Simulation summary

| Formula | Symmetry | Case | Functional | Remark | Result |
|---|---|---|---|---|---|
| InAl3As2Sb2 | R3m, rhombohedral | at 6 GPa | DFT-LDA | - | volume per atom 24.5 Å³ per atom |
| CuZn2Al | I-4m2, tetragonal | - | GGA-PBEsol | - | near-Fermi-level density of states (DOS, window half-width ≈ 0.2 eV) 0.318 states/eV per atom; ⟨vF⟩ 11.01 10⁵ m/s; isotropically averaged Drude plasma energy 9.278 eV; bare in-plane plasma frequency ωp,ab 9.450 eV; c-axis Drude plasma frequency 8.924 eV; direction-averaged ρλ 6.988 10⁻¹⁶ Ω m² |
| NbRuGe | P-6m2, hexagonal | - | HSE12s | - | frequency of the lowest Γ-point optical mode (negative values denote imaginary frequencies) 125.3 cm⁻¹ |
| Cr2In | I4/mmm, tetragonal | - | PET-OMat-S (machine-learned potential) | - | isotropic shear modulus μ (Hill approximation) 66.20 GPa; VRH-averaged elastic modulus E 157.7 GPa; elastic stiffness coefficient c11 175.3 GPa; elastic stiffness coefficient c12 22.24 GPa; elastic stiffness coefficient c13 64.10 GPa; elastic stiffness coefficient c33 116.2 GPa |
| TiOsIn2 | F-43m, cubic | - | HSE06 hybrid DFT | - | calculated direct gap Eg,dir 0.155 eV |
| lithium metatitanate | Cmmm, orthorhombic | - | optB86b-vdW | without LO-TO splitting | highest phonon wavenumber at q = 0 (without LO–TO splitting) 649 cm⁻¹ |
| MoNi3 | Pmmm, orthorhombic | - | GGA-PBEsol | doubtful | e-ph coupling constant 0.374 |
| Ca2MgN2 | C2/m | - | r2SCAN meta-GGA | - | volume per atom 17.4 Å³ per atom |